the reaction CH3CH2CH3* → CH3CH2CH2* + H* on Al-terminated Al3Ti(110); optB88-vdW//rev-vdW-DF2 (remark: not checked against measurements); reaction energy relative to isolated adsorbed species, without coadsorbate interactions: 0.53 eV
CHCHCHC* dissociation into CHCHC* and CH* on the Al/Sc-terminated Al3Sc(111) surface; rev-vdW-DF2 (remark: not checked against measurements); reaction energy relative to isolated adsorbed species, without coadsorbate interactions: 0.61 eV
reaction SiH* → H* + Si* on Si-terminated TiSi(210) (axes b < c < a); rev-vdW-DF2 (remark: not checked against measurements); reaction energy relative to isolated adsorbed species, without coadsorbate interactions: -0.08 eV
clean tungsten (110) surface, reaction Mo(MeCp)(CO)2(NO) → O* + C8H7MoNO2* (Mo(MeCp)(CO)2(NO) = dicarbonyl(methylcyclopentadienyl)(nitrosyl)molybdenum) at a full inhibitor layer of acetylacetone (enol) (bound by Hacac → C5H7O2* + ½ H2; 2.7 per nm²), less one molecule per cell,, 1.48 nm² cell; r2SCAN+rVV10 (remark: not checked against measurements); ΔE, separated reactants → adsorbed products: -9.52 eV
Si(100)-(2×1), with one H on each dimer atom, etch step (*Si)SiF3 + F(g) → *Si• + SiF4(g) (F• breaking the last Si-Si back bond; once the site has reacted with 2 HF), 1.18 nm² cell; r2SCAN+rVV10 (remark: not checked against measurements); energy of reaction between the separated reactants and the separated products: -4.21 eV
dissociation of adsorbed CH3C(CH)CC(CH)CH3 into adsorbed CH3C(C)CC(CH)CH3 and H on Ru(10-11); RPBE//rev-vdW-DF2 (remark: not checked against measurements); reaction energy relative to isolated adsorbed species, without coadsorbate interactions: -0.24 eV
SiH2F* → SiHF* + H* step on the Si-terminated IrSi(011) slab (axes b < a < c); r2SCAN+rVV10//rev-vdW-DF2 (remark: not checked against measurements); reaction energy relative to isolated adsorbed species, without coadsorbate interactions: -0.41 eV
non-crystalline InGaZnO4 with 6.9 surface OH per nm², reaction O-H* + O-MoF5* → (O)2MoF4* + HF (later ligand exchange; following O-H* + MoF6 → O-MoF5* + HF; the grafted Mo is bonded to one O and one OH of the surface), 1.16 nm² cell; RPBE//r2SCAN+rVV10 (remark: not checked against measurements; one patch of a glass that a learned potential made); reaction energy to the separated products: 0.30 eV; reaction energy to the separated products at the best site found: -0.22 eV; energy change of reaction up to the adsorbed products: 0.16 eV; desorption energy of the gaseous product: 0.15 eV
a-Si2N2O with NH2, OH and NH surface densities of 1.7, 3.4 and 3.4 nm⁻², reaction O-H* + SiH3Cl → O-SiH3* + HCl, 1.18 nm² cell; r2SCAN+rVV10 (remark: not checked against measurements; its edge-sharing tetrahedra may be unusually reactive; one patch of a glass that a learned potential made; the slab has a lower form); ΔE, separated reactants → adsorbed products: -0.39 eV; E(separated products) − E(separated reactants): -0.22 eV; desorption energy of the gaseous by-product: 0.17 eV
CH3CH2CH3(ads) → CH3CH2CH2(ads) + H(ads) on Al-terminated θ-phase CuAl2(001); r2SCAN+rVV10//rev-vdW-DF2 (remark: not checked against measurements); reaction energy relative to isolated adsorbed species, without coadsorbate interactions: 0.36 eV
OH-terminated SiO2(101) (α-cristobalite, single silanols, 4.9 OH nm⁻²), etch step (*O)2HfF2 + H2O(g) → (*O)HfF2(OH) + *OH (H2O breaking the Hf-O back bond; once the site has reacted with 1 HF; Hf in place of the reacting Si atom; the site also has a dative bond to *OH), 1.63 nm² cell; rev-vdW-DF2//r2SCAN+rVV10 (remark: not checked against measurements; other bonds change too); relative energy of the product at the best site found (separated reactants as zero): -0.27 eV
BCl* → B* + Cl* on Rh(211); rev-vdW-DF2 (remark: not checked against measurements); reaction energy relative to isolated adsorbed species, without coadsorbate interactions: -0.57 eV
the reaction CH3C(O)CHC(CH2)O* → CH3CCHC(CH2)O* + O* on Si-terminated NiSi2(111); optB88-vdW//rev-vdW-DF2 (remark: not checked against measurements); reaction energy relative to isolated adsorbed species, without coadsorbate interactions: 0.03 eV
dissociation of adsorbed CH2CH2OH into adsorbed CHCH2OH and H on Co(0001); RPBE//rev-vdW-DF2 (remark: not checked against measurements); reaction energy relative to isolated adsorbed species, without coadsorbate interactions: -0.05 eV
non-crystalline TiO2 with 4.1 surface OH groups per square nanometer, reaction O-H* + Ru(cymene)(chd) → O-Ru(cymene)(chd·H)* (Ru(cymene)(chd) = (1,3-cyclohexadiene)(p-cymene)ruthenium), 1.46 nm² cell; HSE06-D3(BJ)//r2SCAN+rVV10 (remark: not checked against measurements; one patch of a glass that a learned potential made); ΔE, separated reactants → adsorbed products: -1.92 eV
H2(ads) + Cl(ads) → HCl(ads) + H(ads) on Al-terminated Al3Ta(110); RPBE//rev-vdW-DF2 (remark: not checked against measurements); reaction energy relative to isolated adsorbed species, without coadsorbate interactions: 1.42 eV